{"compound": "LuGaTe3", "space_group": "Cmc2_1", "method": "HSE06+D3(BJ)", "formation enthalpy [eV per atom]": -0.94}
{"compound": "Ca2In4S5O3", "space_group": "Cm", "method": "r2SCAN", "formation enthalpy [eV per atom]": -1.54}
{"compound": "Rb2NaLiZn2O4", "space_group": "Cm", "method": "r²SCAN+rVV10", "formation enthalpy [eV per atom]": -1.58}
{"compound": "Sr3Ti2ZrO9", "space_group": "P-3m1", "method": "PBEsol", "formation enthalpy [eV per atom]": -3.31}
{"compound": "MgCdSe2", "space_group": "I41/amd", "method": "LDA", "formation enthalpy [eV per atom]": -0.90}
{"compound": "ordered Ba0.8Ca0.2Te", "space_group": "I4/mmm", "method": "vdW-DF2", "formation enthalpy [eV per atom]": -1.86}
{"compound": "ordered Mg0.75Zn0.25O", "space_group": "Cmmm", "method": "r2SCAN", "formation enthalpy [eV per atom]": -2.67}
{"compound": "Ca3Ga2P4", "space_group": "C2/c", "method": "r2SCAN", "formation enthalpy [eV per atom]": -1.05}
{"compound": "Ca2SeTe", "space_group": "R-3m", "method": "PET-MAD-S 1.6 (machine-learned potential)", "formation enthalpy [eV per atom]": -2.12}
{"compound": "ordered InSb0.75As0.25", "space_group": "Pm-3m", "method": "HSE06", "formation enthalpy [eV per atom]": 0.01}
{"compound": "NaNb3O8", "space_group": "C2/c", "method": "HSE06", "formation enthalpy [eV per atom]": -2.69}
{"compound": "InGa3Te4I4", "space_group": "P1", "method": "HSE06+D3(BJ)", "formation enthalpy [eV per atom]": -0.62}
{"compound": "Y2ScInN4", "space_group": "Pmmm", "method": "PET-MAD-S 1.6 (machine-learned potential)", "formation enthalpy [eV per atom]": -1.50}
{"compound": "Sc2SbSe", "space_group": "R-3m", "method": "PBEsol", "formation enthalpy [eV per atom]": -1.33}
{"compound": "Ti2VRh9", "space_group": "P-3m1", "method": "PBEsol", "formation enthalpy [eV per atom]": -0.57}
{"compound": "Mg2NH", "space_group": "R-3m", "method": "RPA@r²SCAN", "formation enthalpy [eV per atom]": -0.65}